A sheet of HfZrS4 (+1% uniaxial strain in its plane, at right angles to a shortest lattice vector) was studied in PBE0@PBE, where its calculated smallest valence-to-conduction band gap at the same k-point equals 2.915 eV.